Calculated properties

## Sr6N2Te3 (space group I4/mmm)
r2SCAN+rVV10 and r2SCAN results
mean longitudinal optical phonon energy: 32 meV

## BaSrSi4 (space group Pnma)
DFT-r2SCAN results
Ba-projected mean phonon frequency: 85 cm-1
Sr-projected mean phonon frequency: 84 cm-1
Si-projected mean phonon frequency: 247 cm-1